{"formula": "TiS₂Br₂", "sg": "C2/m", "case": "keeping the ZrS₂Br₂ lattice", "xc": "PBEsol+DMFT", "max. long-lived d moment (PM state) [Bohr magnetons]": 0.068, "max. instantaneous d moment [Bohr magnetons]": 1.405}
{"formula": "tungsten molybdenum chromium nitride W₂Mo₂CrN₅", "sg": "P3m1", "xc": "PBEsol+DMFT", "max. long-lived d moment (PM state) [Bohr magnetons]": 1.826, "max. instantaneous d moment [Bohr magnetons]": 2.608, "quasiparticle mass renormalization": 2.131}
{"formula": "RuBi2O6", "sg": "C2/m", "xc": "PBEsol+DMFT", "max. long-lived d moment (PM state) [Bohr magnetons]": 0.270, "max. instantaneous d moment [Bohr magnetons]": 1.680, "quasiparticle mass renormalization": 1.214}
{"formula": "NbIrCo2", "sg": "Amm2", "case": "-2% uniaxial strain along [010]", "xc": "PBEsol+DMFT", "max. long-lived d moment (PM state) [Bohr magnetons]": 0.319, "max. instantaneous d moment [Bohr magnetons]": 1.724, "quasiparticle mass renormalization": 1.477}
{"formula": "YRu₂Hg₃ intermetallic", "sg": "P6/mmm", "case": "keeping the YRu₂Zn₃ lattice", "xc": "PBEsol+DMFT", "max. long-lived d moment (PM state) [Bohr magnetons]": 0.249, "max. instantaneous d moment [Bohr magnetons]": 1.433, "quasiparticle mass renormalization": 1.233}
{"formula": "LaMnGe", "sg": "P4/nmm", "case": "+2% uniaxial strain along [001]", "xc": "PBEsol+DMFT", "max. long-lived d moment (PM state) [Bohr magnetons]": 2.500, "max. instantaneous d moment [Bohr magnetons]": 2.980}
{"formula": "delta-Al₃Ni₂", "xc": "PBEsol+DMFT", "max. long-lived d moment (PM state) [Bohr magnetons]": 0.028, "max. instantaneous d moment [Bohr magnetons]": 0.939, "quasiparticle mass renormalization": 1.100}
{"formula": "Ru₂Rh₃Ag₃ intermetallic", "sg": "Pmm2", "xc": "PBEsol+DMFT", "max. long-lived d moment (PM state) [Bohr magnetons]": 0.608, "max. instantaneous d moment [Bohr magnetons]": 1.696, "quasiparticle mass renormalization": 1.424}
{"formula": "Hf₂Co₃Zn intermetallic", "sg": "P3̄m1", "xc": "PBEsol+DMFT", "max. long-lived d moment (PM state) [Bohr magnetons]": 0.411, "max. instantaneous d moment [Bohr magnetons]": 1.456, "quasiparticle mass renormalization": 1.581}
{"formula": "iridium platinum cobalt silicide IrPtCo₆Si₄", "sg": "Pm", "case": "-0.5% isotropic strain within the (001) plane", "xc": "PBEsol+DMFT", "max. long-lived d moment (PM state) [Bohr magnetons]": 0.363, "max. instantaneous d moment [Bohr magnetons]": 1.416, "quasiparticle mass renormalization": 1.534}
{"formula": "Re3Fe2Co3", "sg": "Pm", "xc": "PBEsol+DMFT", "max. long-lived d moment (PM state) [Bohr magnetons]": 1.542, "max. instantaneous d moment [Bohr magnetons]": 2.295, "quasiparticle mass renormalization": 2.157}
{"formula": "HfTiCu₃ intermetallic", "sg": "P4mm", "xc": "PBEsol+DMFT", "max. long-lived d moment (PM state) [Bohr magnetons]": 0.355, "max. instantaneous d moment [Bohr magnetons]": 1.692, "quasiparticle mass renormalization": 1.234}
{"formula": "V₂Pt₂Se₅Te₃", "sg": "P3m1", "case": "keeping the Ta₂Pt₂Se₅Te₃ lattice", "xc": "PBEsol+DMFT", "max. long-lived d moment (PM state) [Bohr magnetons]": 1.597, "max. instantaneous d moment [Bohr magnetons]": 2.229, "quasiparticle mass renormalization": 2.427}
{"formula": "CoRh2Se4", "sg": "C2/m", "case": "+3.6% shear strain between [001] and [010]", "xc": "PBEsol+DMFT", "max. long-lived d moment (PM state) [Bohr magnetons]": 0.512, "max. instantaneous d moment [Bohr magnetons]": 1.463, "quasiparticle mass renormalization": 1.437}
{"formula": "calcium manganese antimonide CaMn₂Sb₂", "sg": "P3̄m1", "xc": "PBEsol+DMFT", "remark": "not the ground state", "max. long-lived d moment (PM state) [Bohr magnetons]": 3.578, "max. instantaneous d moment [Bohr magnetons]": 3.717}
{"formula": "manganese iridium oxide MnIr₃O₈", "sg": "R3̄m", "xc": "PBEsol+DMFT", "max. long-lived d moment (PM state) [Bohr magnetons]": 3.118, "max. instantaneous d moment [Bohr magnetons]": 3.302}
{"formula": "hafnium manganese oxide HfMnO₄", "sg": "P2₁/c", "xc": "PBEsol+DMFT", "max. long-lived d moment (PM state) [Bohr magnetons]": 2.970, "max. instantaneous d moment [Bohr magnetons]": 3.170}
{"formula": "PdCoNi₄ intermetallic", "sg": "Pmmm", "xc": "PBEsol+DMFT", "max. long-lived d moment (PM state) [Bohr magnetons]": 1.354, "max. instantaneous d moment [Bohr magnetons]": 1.794, "quasiparticle mass renormalization": 2.759}
{"formula": "MnNi₂ intermetallic", "sg": "Cmcm", "xc": "PBEsol+DMFT", "remark": "not the ground state", "max. long-lived d moment (PM state) [Bohr magnetons]": 2.758, "max. instantaneous d moment [Bohr magnetons]": 3.144}
{"formula": "VGaF3", "sg": "Pm-3m", "case": "+1% biaxial strain in the (001) plane", "xc": "PBEsol+DMFT", "max. long-lived d moment (PM state) [Bohr magnetons]": 2.950, "max. instantaneous d moment [Bohr magnetons]": 2.991}
{"formula": "Ni4FeGa5", "sg": "P4/mmm", "xc": "PBEsol+DMFT", "max. long-lived d moment (PM state) [Bohr magnetons]": 0.363, "max. instantaneous d moment [Bohr magnetons]": 1.719, "quasiparticle mass renormalization": 1.322}
{"formula": "tantalum niobium tungsten carbide TaNb₆WC₄", "sg": "P3m1", "case": "+0.5% isotropic strain within the (0001) plane", "xc": "PBEsol+DMFT", "max. long-lived d moment (PM state) [Bohr magnetons]": 0.084, "max. instantaneous d moment [Bohr magnetons]": 1.687, "quasiparticle mass renormalization": 1.064}
{"formula": "TbMn₄Au intermetallic", "sg": "F4̄3m", "xc": "PBEsol+DMFT", "remark": "not the ground state", "max. long-lived d moment (PM state) [Bohr magnetons]": 2.355, "max. instantaneous d moment [Bohr magnetons]": 2.911}
{"formula": "D019 Fe3Ge", "sg": "P63/mmc", "xc": "PBEsol+DMFT", "max. long-lived d moment (PM state) [Bohr magnetons]": 1.371, "max. instantaneous d moment [Bohr magnetons]": 2.134, "quasiparticle mass renormalization": 3.436}
{"formula": "ZnMn4Se2Te3", "sg": "I-4m2", "xc": "PBEsol+DMFT", "max. long-lived d moment (PM state) [Bohr magnetons]": 4.815, "max. instantaneous d moment [Bohr magnetons]": 4.834}
{"formula": "Ti₂TaAl₃ intermetallic", "sg": "Cmmm", "case": "-3.6% axial strain in the [100] direction", "xc": "PBEsol+DMFT", "max. long-lived d moment (PM state) [Bohr magnetons]": 0.206, "max. instantaneous d moment [Bohr magnetons]": 1.633, "quasiparticle mass renormalization": 1.165}
{"formula": "titanium vanadium nitride TiV₂N", "sg": "P4/nmm", "xc": "PBEsol+DMFT", "max. long-lived d moment (PM state) [Bohr magnetons]": 0.341, "max. instantaneous d moment [Bohr magnetons]": 1.915, "quasiparticle mass renormalization": 1.338}
{"formula": "Ba2CoB2O6", "sg": "R-3m", "case": "+2.4% biaxial strain in the (0001) plane", "xc": "PBEsol+DMFT", "max. long-lived d moment (PM state) [Bohr magnetons]": 2.890, "max. instantaneous d moment [Bohr magnetons]": 2.909}
{"formula": "NaPdAu3C6N6", "sg": "P312", "xc": "PBEsol+DMFT", "max. long-lived d moment (PM state) [Bohr magnetons]": 1.370, "max. instantaneous d moment [Bohr magnetons]": 1.553}
{"formula": "zirconium cobalt nickel silicide Zr₄Co₃NiSi₄", "sg": "I4̄2m", "case": "+1% isotropic strain within the (001) plane", "xc": "PBEsol+DMFT", "max. long-lived d moment (PM state) [Bohr magnetons]": 0.377, "max. instantaneous d moment [Bohr magnetons]": 1.422, "quasiparticle mass renormalization": 1.254}
{"formula": "molybdenum tin selenide MoSnSe₄", "sg": "Imm2", "xc": "PBEsol+DMFT", "max. long-lived d moment (PM state) [Bohr magnetons]": 1.060, "max. instantaneous d moment [Bohr magnetons]": 1.978}
{"formula": "CoNi2InSb", "sg": "P-6m2", "case": "+0.75% uniaxial strain along [1-100]", "xc": "PBEsol+DMFT", "max. long-lived d moment (PM state) [Bohr magnetons]": 0.235, "max. instantaneous d moment [Bohr magnetons]": 1.350, "quasiparticle mass renormalization": 1.485}